Compound & Symmetry & Case & Method & Remark & Relative energy taking the C2/m atomic ordering with 67% unlike-species pairs as zero [meV atom⁻¹] \\
\hline
triclinic Fr3CuAg2Bi2 & P-1 & P-1 configuration, 67% heteroatomic pairs & r²SCAN & doubtful: it includes the strain energy of another functional's geometry & -0.082 \\
monoclinic Sr6AsP2At3 & C2/m & C2/m configuration, 33% heteroatomic pairs & HSE & - & 0.374 \\
FrAgCu2S2 & C2/m & C2/m order with 33% unlike pairs & r²SCAN & - & 8.553 \\
monoclinic Mn2Ag2AsS6 & C2/c & - & HSE & doubtful: it includes the strain energy of another functional's geometry & -18.51 \\
HfZn3AlGa2 & C2/c & - & vdW-DF & doubtful: it includes the strain energy of another functional's geometry & 0.333 \\
HfSiGe2O8 & P-1 & P-1 order with 67% unlike pairs & GGA-PBEsol & - & 19.32 \\
HfSbTe4 & P-3m1 & C2/m order with 0% unlike pairs & PET-OMAD-S (machine-learned potential) & doubtful: it includes the strain energy of another functional's geometry & 9.850 \\